{"compound": "Ra2AuO3", "system": "slab model of the (001) surface, ~13 Å thick, indexed on the ordered crystal's axes", "method": "HSE06 hybrid DFT", "calculated E_g [eV]": 0.00}
{"compound": "Ge2Si5C (010) surface", "space_group": "Cm", "system": "9.2 Å thick film", "method": "r2SCAN meta-GGA", "mean distance to the closest neighbouring atom [Å]": 2.121, "film thickness t from the outermost nuclear positions [Å]": 8.592, "shortest interatomic contact [Å]": 1.779}
{"compound": "Rb (001) surface", "space_group": "I4/mmm", "system": "10.7 Å thick film", "method": "r2SCAN meta-GGA", "surface energy γ [J m-2]": 0.10}
{"compound": "Ta3CrSe8", "space_group": "P-6m2", "method": "rVV10", "remark": "not the ground state", "cell parameter a [Å]": 3.488, "c lattice constant [Å]": 25.35}
{"compound": "Ti5SbP2", "space_group": "I4/mcm", "system": "substitutional chlorine impurity at the phosphorus site, 25% Cl substitution", "method": "r2SCAN meta-GGA", "cell parameter a [Å]": 6.606, "c lattice constant [Å]": 11.71, "mean dopant-site bond length (CN = 9) [Å]": 2.635, "ΔV_atom/V_atom [%]": 0.861}
{"compound": "Ba2ZnSi3", "space_group": "Fmmm", "system": "neutral vacant barium site (next to 8 Si and 4 Zn), 24-atom supercell, referenced to the pure elements", "method": "OFR2", "remark": "doubtful: it includes the strain energy of another functional's geometry", "energy of formation [eV]": 2.52}
{"compound": "Ga2SnBi2 (101) surface", "space_group": "I4/mmm", "system": "3.7 Å thick film", "method": "HSE06 hybrid DFT", "electron work function [eV]": 4.37}
{"compound": "Al2TeSe4", "space_group": "I4/m", "method": "MS-B86bl", "formation energy from the elements [eV atom⁻¹]": -0.62}
{"compound": "Sc12CuIn3", "space_group": "P4/mmm", "system": "substitutional cadmium impurity at the indium site (site 1 of 2), 1/6 substitution", "method": "DFT (PBEsol)", "remark": "doubtful: the average over energy may be far from the value at the Fermi level itself, and can even change the other way", "spin polarization P close to the Fermi level [%]": 15.53}
{"compound": "SnGe2Se2Te (110) surface", "space_group": "Cmc21", "system": "11.4 Å thick film", "method": "HSE06 hybrid DFT", "mean distance to the closest neighbouring atom [Å]": 2.623, "film thickness t from the outermost nuclear positions [Å]": 10.04, "shortest interatomic contact [Å]": 2.517}
{"compound": "HfTa2N", "space_group": "P4/nmm", "system": "substitutional zirconium impurity at the hafnium site, 1/8 substitution", "method": "r2SCAN+SOC", "DOS within ~0.4 eV of E_F [states/eV per atom]": 0.628}
{"compound": "Ga6AlP3As4", "space_group": "Cm", "system": "substitutional cadmium impurity at the gallium site (site 3 of 6), 1/18 substitution", "method": "SCAN+rVV10", "remark": "doubtful: it includes the strain energy of another functional's geometry", "ΔE_sub [eV]": 1.34}